First-principles data

Calculations on Ni12Zn4C3 in Im-3m with r2SCAN meta-GGA yield a shear modulus μ of 77 GPa and a Young's modulus of 206 GPa.
With r²SCAN+rVV10, we obtain for HgCd2Te3 in Cmc21 a shear modulus μ of 13 GPa and a Young's modulus of 35 GPa.
Calculations on NiRh3 in #63 with r2SCAN meta-GGA yield a shear modulus μ of 98 GPa and a Young's modulus of 260 GPa.
Calculations on ScHfP2 in #141 with r²SCAN+rVV10 yield a shear modulus μ of 86 GPa and a Young's modulus of 211 GPa.
Calculations on Nb2MnFeSi2 in Pmc21 with r2SCAN meta-GGA yield a shear modulus μ of 111 GPa and a Young's modulus of 276 GPa.
Calculations on Ti4W8Au3 in #107 with r2SCAN meta-GGA yield a shear modulus μ of 101 GPa and a Young's modulus of 263 GPa.
Calculations on ZnInGaO4 in R3m with r2SCAN meta-GGA yield a shear modulus μ of 64 GPa and a Young's modulus of 171 GPa.
Calculations on LuScPd in I4122 with r2SCAN meta-GGA yield a shear modulus μ of 34 GPa and a Young's modulus of 91 GPa.
With r²SCAN+rVV10, we obtain for CdZn2BeTe4 in #121 a shear modulus μ of 25 GPa and a Young's modulus of 64 GPa.
Calculations on CuMn6O13 in P-1 with r²SCAN+U yield a shear modulus μ of 47 GPa and a Young's modulus of 118 GPa.
With r²SCAN+rVV10, we obtain for CsTbS2 in #166 a shear modulus μ of 29 GPa and a Young's modulus of 72 GPa.
Calculations on Tl2Ti5O11 in P21/m with r²SCAN+U+rVV10 yield a shear modulus μ of 21 GPa and a Young's modulus of 55 GPa.
Calculations on TiWTc2 in Fm-3m with r2SCAN meta-GGA yield a shear modulus μ of 141 GPa and a Young's modulus of 361 GPa.
Calculations on NiGaGe in #166 with r2SCAN meta-GGA yield a shear modulus μ of 41 GPa and a Young's modulus of 111 GPa.
With r²SCAN+D4, we obtain for gallium telluride (GaTe) in #36 a shear modulus μ of 14 GPa and a Young's modulus of 34 GPa.
With r2SCAN meta-GGA, we obtain for Cs2Ir5O10 in #2 a shear modulus μ of 24 GPa and a Young's modulus of 65 GPa.